First-principles data

[G₀W₀@r²SCAN, before the exciton] K2SrBr3Cl in C2: calculated G0W0 band gap without excitonic effects = 7.09 eV
[G₀W₀@r²SCAN, before the exciton] Ca(OH)I in Pnma: calculated G0W0 band gap without excitonic effects = 6.14 eV